crystal	space group	case	theory	remark	result	measured
hafnium oxide	P4_2/nmc, #137	-2.4% axial strain in the [001] direction	DFT-PBEsol	-	unit cell dimension a 3.575 Å; lattice parameter c 5.021 Å; mass per unit volume 10.89 g/cm³; nearest-neighbor distance averaged over all atoms 2.078 Å; minimum distance from Hf to its nearest neighbors 2.078 Å; d_max from Hf to its first coordination shell 2.078 Å	unstrained HfO2 (phase not stated): density = 10.2 g/cm³
cinnabar (mercury sulfide)	-	-	PBE+D3(BJ)	doubtful	unit cell dimension a 4.132 Å	a = 4.146, c = 9.497 Å (cinnabar)